PBE+U run on Co₃O₇P (#160) finished: atomic volume = 11.4 Å³ per atom
PBE run on B₂GeO₆Pb (#148), -1.5% equibiaxial strain in (0001), other strain components zero finished: calculated lowest direct bandgap = 4.285 eV
PBEsol run on LiNb₂RbS₆ (#155) finished: atomic volume = 20.8 Å³ per atom
LDA run on hexagonal-diamond Ge (P63/mmc) finished: polycrystalline shear modulus in the Voigt-Reuss-Hill approximation = 47.39 GPa, modulus of elasticity (Hill average) = 115.5 GPa, elastic stiffness c11 = 139.0 GPa, elastic stiffness c12 = 37.18 GPa, elastic stiffness c13 = 26.60 GPa, elastic stiffness c33 = 157.7 GPa [experimental value: Ge (Fd-3m): shear modulus 52 GPa (300 K), Young's modulus 131.1 GPa (298 K)]
MACE-MPA-0 (machine-learned potential) run on Al₅Co (#123) finished: elastic stiffness c44 = 31.45 GPa, Voigt-Reuss-Hill Poisson ratio ν_VRH = 0.330, isotropic aggregate VP = 6.398 km/s, aggregate shear-wave velocity VS = 3.223 km/s, Debye characteristic temperature from elastic data = 438.8 K
rev-vdW-DF2 run on GeO₄Zn₃ (#8) finished: average Zn-site bond length (4 nearest neighbors) = 2.057 angstrom
PBE run on HfMoN₂ (#164) finished: atomic volume = 11.0 Å³ per atom
PBE+U run on Ir₂O₇V₂ (#227) finished: largest atomic spin magnetic moment = 1.960 μB
PET-OMAD-S (machine-learned potential) run on B3NP2 (Imm2) finished: polycrystalline shear modulus in the Voigt-Reuss-Hill approximation = 166.9 GPa, modulus of elasticity (Hill average) = 392.5 GPa, Voigt-Reuss-Hill Poisson ratio ν_VRH = 0.176, Vickers hardness HV from an empirical formula = 25.20 GPa, isotropic aggregate VP = 11.60 km/s, aggregate shear-wave velocity VS = 7.276 km/s
rev-vdW-DF2 run on GeScSb3Te7 (P3m1) finished: formation energy per atom = -0.35 eV atom⁻¹
PBEsol run on CoGe (#164) finished: total magnetic moment per atom = 0.70 μ_B/atom
HSE06@PBE run on Ag₂PbSe₄Sn (#82), shear strain of +1.12% between the [110] and [001] directions finished: calculated lowest direct bandgap = 1.687 eV
SevenNet-l3i5 (machine-learned potential) run on Ge₃Sb₂Se₃Te₃ (#12) finished: atomic volume = 28.0 Å³ per atom
PET-OMat-S (machine-learned potential) run on AgLaO₂ (#187), -4.5% equibiaxial strain in (0001), other strain components zero finished: strain-induced change in total energy = 46.68 meV per atom, average in-plane stress (tensile positive) = -10.37 GPa
PET-OMat-S (machine-learned potential) run on CaFeO₂ (#123), lattice parameters set to CaCuO₂ values finished: bulk elastic modulus = 116 GPa
PBE+D3(BJ) run on S₆SnW₂ (#156), shear strain of +2.25% between the [11̄00] and [112̄0] directions finished: calculated electronic band gap = 0.00 eV